Within ωB97M-V//ωB97X-D3(BJ), the reactant complex of the gas-phase oxidative addition Rh(hfac)(CO) + SiH2Cl2 → Rh(SiH2Cl)(hfac)Cl(CO) (singlet; hfac: hexafluoroacetylacetonate) (remark: not checked against measurements) is found to have a relative enthalpy at 298 K (vs. separated reactants) of -90.8 kJ/mol.